DFT results

CsFrNaSb (P$\bar{3}$m1) by HSE06 => theoretical band gap 0.8 eV
Se$_{3}$Te$_{2}$ (Cc), biaxial ε$_{∥}$ = +1.2%, (001) plane by rev-vdW-DF2 => mean electron mass 0.38 electron masses
CoCuIrNi (P3m1) by PBEsol => volume 12 Å³ per atom
BiFeO3 (P4mm) by LDA => net moment 0.0 μB per atom [experimental value: BiFeO3 (perovskite): saturation moment per atom 0.01 μB (in a saturating field, 5 K, weak ferromagnetism of canted antiferromagnet, epitaxial film, SQUID magnetometry)]